Simulation summary

EAM (force field) run on Fe₂Ni₉Pt (P4/mmm, #123), +3% biaxial strain in the (001) plane, other dimensions held finished: strain energy = 21.35 meV per atom, mean in-plane normal stress in the tension-positive convention = 9.286 GPa
PET-MAD-S 1.6 (machine-learned potential) run on BaFe₂S₃ (Cmcm, #63), +1.5% uniaxial strain along [100] finished: strain energy = 0.902 meV per atom, applied uniaxial stress (σ > 0 for tension) = 0.974 GPa
EAM (force field) run on Al₆FeMo (C2/m, #12), -1.2% biaxial strain in the (100) plane (remark: doubtful: it relaxed to a cell whose proportions differ from the given one's by over 8%) finished: strain energy = 1.618 meV per atom, mean in-plane normal stress in the tension-positive convention = -1.331 GPa
r²SCAN run on Sr2ZrSnO6 (I4/m), +0.75% biaxial strain in the (001) plane finished: strain energy = 1.221 meV per atom, mean in-plane normal stress in the tension-positive convention = 2.168 GPa
PET-OMat-S (machine-learned potential) run on A15 AuZr₃, +2% biaxial strain in the (110) plane, other dimensions held finished: strain energy = 13.73 meV per atom, mean in-plane normal stress in the tension-positive convention = 5.030 GPa
PET-MAD-S 1.6+D3(BJ) (machine-learned potential) run on ZrPtS4 (P2/m), -1.5% uniaxial strain along [010] finished: strain energy = 2.189 meV per atom, applied uniaxial stress (σ > 0 for tension) = -2.258 GPa
PBE run on NbO₆TaTl₂ (P4/mmm, #123), +3% uniaxial strain along [110], other dimensions held (remark: doubtful: it includes the strain energy of another functional's geometry) finished: strain energy = -2.656 meV per atom
r²SCAN run on In3GaTe3Se (Immm), +0.8% uniaxial strain along [100] (remark: doubtful) finished: strain energy = 0.426 meV per atom
SevenNet-l3i5 (machine-learned potential) run on SeTe₂Zn₃ (I-4m2, #119), +2.4% uniaxial strain along [001], other dimensions held finished: strain energy = 2.993 meV per atom, applied uniaxial stress (σ > 0 for tension) = 1.437 GPa
MEAM (force field) run on Fe4Co3Ni (Cmmm), -0.5% biaxial strain in the (001) plane finished: strain energy = 0.761 meV per atom, mean in-plane normal stress in the tension-positive convention = -2.119 GPa
PBE run on Cr₇W₆ (R-3m, #166), +0.75% biaxial strain in the (0001) plane finished: strain energy = 2.352 meV per atom, mean in-plane normal stress in the tension-positive convention = 3.792 GPa
SevenNet-0 (machine-learned potential) run on PdSeTe (P2₁/c, #14), +0.8% uniaxial strain along [001] (remark: doubtful: this method may have relaxed the cell to another structure than the given one) finished: strain energy = 0.092 meV per atom, applied uniaxial stress (σ > 0 for tension) = 0.162 GPa